Simulation summary

[r²SCAN] amorphous InGaZnO4 of low density (5.24 g/cm³), H atom (of a hydroxyl; nearest O at 0.993 and 1.75 Å; its O has Ga at 1.88 Å (which has 4 O), In at 2.15 Å (5 O)) at an O vacancy holding two H (charge +2; as one H on metal and a hydroxyl; the missing O was bonded to 2 In and 2 Zn; nearest metals Zn at 1.9 Å, Zn at 2.0 Å, In at 2.3 Å, In at 2.7 Å and Ga at 3.5 Å) (remark: such values missed their lab check, which had only other elements; a learned potential made the glass): ²H quadrupolar coupling constant (C_Q) = 0.211 MHz, η (EFG) = 0.13